| Compound | Space group | Theory | Calculated smallest direct gap [eV] | Calculated E_g^SOC [eV] |
|---|---|---|---|---|
| Ca3Ge2O7 | Cmc21 | HSE | 4.66 | 4.53 |